First-principles data

r²SCAN gives amorphous Ga2O3 with one added Rh atom (charge state +1, ground-state site in each structural model, averaged over models) (remark: this method missed its lab check; a learned potential made the glass) a distance from Rh to its nearest neighbor of 1.97 Å.
r²SCAN predicts that amorphous CaMgSi2O6 with one added Rh atom (charge state +3, ground-state site in each structural model, averaged over models) (remark: this method missed its lab check; a learned potential made the glass) has a distance from Rh to its nearest neighbor of 2.02 Å.
r²SCAN gives an interstitial Rh atom in amorphous SiOC with 9% C and no H (charge state +3, ground-state site in each structural model, averaged over models) (remark: this method missed its lab check; the glass is a bond-switching model) a distance from Rh to its nearest neighbor of 1.97 Å.